At the r²SCAN+rVV10 on r²SCAN geometries level, cleavage fracture along a (10-10) sheet of Fe_i defects in AlN (P6_3mc) (wurtzite structure, 1.62 Fe per nm² or 1 per 4 primitive cells of the plane, neutral cell, cut between atomic planes 1.79 Å apart, with Al and N outermost on both sides) (remark: not checked against measurements) shows a W_sep(with Fe) − W_sep(pure) per Fe atom for rigid cleavage of -3.26 eV, a critical stress σc for rigid cleavage, estimated at the r²SCAN peak-stress opening of 37.8 GPa and a peak traction change Δσ_max/σ_max,0 relative to the pure crystal (estimated at the r²SCAN peak opening) of -16.5 %.